When a neutral N atom on C's site in H-covered diamond(001)-2×1 (1.01 nm² cell) is calculated with RPBE//r2SCAN+rVV10 (remark: r2SCAN+rVV10 missed its lab check; a carrier lies partly on the slab's underside; its electronic state is in doubt), the segregation energy from the ninth to the top atomic layer, negative if favourable is -0.53 eV, the layer-9-to-layer-4 segregation energy, beneath-dimer-row position, negative values favour segregation is -0.09 eV and the segregation energy from layer 9 to layer 6, negative if favorable is 0.13 eV.